When a short-circuited Mo(110)/Hf₀.₅Zr₀.₅O₂(001)/Mo(110) capacitor with a polar Pca2_1 film (8 cation planes thick, ordered alloy, bcc Mo strained to fit the film, abrupt single-domain model, polarization counted from cubic fluorite, with Al in place of the metal of the electrode's first plane at its top interface, polarized away from the top interface, planes counted from the interface that the polarization points away from) is calculated with r2SCAN+rVV10 (remark: not checked against measurements; an electrode reconstructed), the cation–anion polar displacement along the film normal in cation plane 2 is 0.28 Å, the cation–anion polar displacement along the film normal in cation plane 3 is 0.29 Å, the cation–anion polar displacement along the film normal in cation plane 4 is 0.30 Å, the cation–anion polar displacement along the film normal in cation plane 5 is 0.30 Å, the cation–anion polar displacement along the film normal in cation plane 6 is 0.30 Å and the cation–anion polar displacement along the film normal in cation plane 7 is 0.29 Å.
When a short-circuited Mo(110)/HfO₂(001)/Mo(110) capacitor with a polar Pca2_1 film (8 cation planes thick, bcc Mo strained to fit the film, abrupt single-domain model, polarization counted from cubic fluorite, with 1/2 H added for each outermost cation at its top interface, polarized away from the top interface, planes counted from the interface that the polarization points away from) is calculated with r2SCAN+rVV10 (remark: not checked against measurements), the cation–anion polar displacement along the film normal in cation plane 2 is 0.30 Å, the cation–anion polar displacement along the film normal in cation plane 3 is 0.31 Å, the cation–anion polar displacement along the film normal in cation plane 4 is 0.31 Å, the cation–anion polar displacement along the film normal in cation plane 5 is 0.31 Å, the cation–anion polar displacement along the film normal in cation plane 6 is 0.32 Å and the cation–anion polar displacement along the film normal in cation plane 7 is 0.32 Å.
When a short-circuited W(110)/Hf₀.₅Zr₀.₅O₂(001)/W(110) capacitor with a polar Pca2_1 film (8 cation planes thick, ordered alloy, bcc W strained to fit the film, single domain, polarization counted from cubic fluorite, with Ge in place of all the outermost cations at its top interface, polarized toward the top interface, planes counted from the interface that the polarization points away from) is calculated with r2SCAN+rVV10 (remark: not checked against measurements; an interface reacted), the cation–anion polar displacement along the film normal in cation plane 2 is 0.27 Å, the cation–anion polar displacement along the film normal in cation plane 3 is 0.28 Å, the cation–anion polar displacement along the film normal in cation plane 4 is 0.28 Å, the cation–anion polar displacement along the film normal in cation plane 5 is 0.28 Å, the cation–anion polar displacement along the film normal in cation plane 6 is 0.29 Å and the cation–anion polar displacement along the film normal in cation plane 7 is 0.30 Å.
We ran r2SCAN+rVV10 on a short-circuited Ru(0001)/HfO₂(111)/Ru(0001) capacitor with a polar Pca2_1 film (6 cation planes thick, hcp Ru strained to fit the film, abrupt single-domain model, polarization counted from cubic fluorite, with 1/2 O removed and 1/2 F added for each outermost cation at its top interface, polarized away from the top interface, planes counted from the interface that the polarization points away from) (remark: not checked against measurements) and found that its cation–anion polar displacement along the film normal in cation plane 2 is 0.18 Å, its cation–anion polar displacement along the film normal in cation plane 3 is 0.19 Å, its cation–anion polar displacement along the film normal in cation plane 4 is 0.19 Å, its cation–anion polar displacement along the film normal in cation plane 5 is 0.18 Å and its cation–anion polar displacement along the film normal in cation plane 6 is 0.24 Å.